First-principles data

formula & space group & case & method & remark & result \\
\hline
cubic TaCoSi & F-43m, #216 & - & GGA-PBEsol & - & max. Γ phonon freq. (computed cell) 371.4 cm-1 \\
Ni2Au & I4/mmm & - & r²SCAN+SOC & - & theoretical band gap E_g 0.0 eV \\
tetragonal Cu4ZrS4 & I-42m, #121 & - & DFT-LDA & - & directionally averaged hole effective mass (harmonic mean) 1.494 m_0 \\
Pb4GeSn3 & Amm2 & -2.4% biaxial strain in the (010) plane & PET-MAD-S 1.6 (machine-learned potential) & without LO-TO splitting & highest optical phonon frequency at Γ 203 cm-1 \\
trigonal Cd3HgSTe3 & P3m1, #156 & uniaxial strain ∥ [11-20]: -1.5% & GGA-PBEsol & - & ΔE vs. the undeformed cell 0.741 meV/atom; uniaxial stress (tension positive) -0.543 GPa \\
hexagonal TaIrNi & P63/mmc, #194 & - & PBEsol+DMFT & - & largest paramagnetic-state d-shell local moment at long times 0.005 Bohr magnetons; largest instantaneous d-shell magnetic moment 1.039 Bohr magnetons; quasiparticle mass renormalisation 1.045 \\
orthorhombic Hf2CSi & Pmn21, #31 & - & GGA-PBEsol & - & elastic-constant Debye temperature T_D 314.4 K \\
L12 PdCu3 & - & - & PET-MAD-S 1.6 (machine-learned potential) & - & ΔH_f -0.1 eV atom⁻¹ \\